Calculated properties

orthorhombic TiZr2HfO8 (No. 35), neutral H_i center, 24-atom cell
functional: PBEsol
remark: doubtful
total magnetic moment per cell: 0.999 Bohr magnetons
largest on-site spin moment: 0.384 Bohr magnetons